Li2HAsS4 (No. 1) was studied in LDA, where its mean electron effective mass equals 0.95 m_e. AlIn2N2P (P3m1) was studied in r²SCAN, where its density of states within about 0.2 eV of the Fermi level equals 0.096 states/eV per atom. InPbS3 (C2/m) was studied in r2SCAN+D3(BJ), where its mean distance from the Pb site to its 4 nearest neighbours equals 2.514 Å. InLaS2 (No. 166) (+3% biaxial strain in the (0001) plane) was studied in LDA, where its computed smallest direct gap equals 1.774 eV. Within rVV10, VTiSTe3 (No. 156) is found to have a volume of 25.3 Å³/atom. Within rev-vdW-DF2, Mg2Hg2SSe3 (R3m) (remark: doubtful: the gap is so narrow that the bands may be crossed or inverted) is found to have a computed smallest direct gap of 0.017 eV. Within HSE06+D3, nitronium nitrate (nitric anhydride) is found to have a computed smallest direct gap of 3.065 eV. C7H7NO3Te (No. 2) was studied in rVV10, where its bulk modulus equals 16 GPa. Within GLLB-SC, CdPb5Se3Te3 (No. 156) is found to have a hole mass (harmonic mean over directions) of 0.242 m_e. Within PET-OMat-S (machine-learned potential), Au5Zr3 (No. 123) is found to have a bulk modulus of 136 GPa. PtCu (No. 51) was studied in GGA-PBEsol, where its density of states within about 0.2 eV of the Fermi level equals 0.879 states/eV per atom. TiMn4Al (F-43m) (-4.5% biaxial strain in the (111) plane, other dimensions held) was studied in r²SCAN, where its reflectance at 589 nm equals 69.09 %, its refractive index at 589 nm equals 3.680, its extinction coefficient at 589 nm equals 5.071, its refractive index at 193 nm equals 1.122 and its extinction coefficient at 193 nm equals 2.737.